Computed values

Crystal; Case; Theory; Remark; Et − Ev (+1/0), a-Al2O3 [eV]
an O vacancy near the interface of amorphous Al2O3 on amorphous SiO2; 2.1 Å into the amorphous Al2O3 from interface 2, at a site bonded to 3 Al; TASK; "one site in one model; a metastable level in HSE06; includes a wider rearrangement of the stack; the same calculation in HSE06 missed its lab check"; 1.28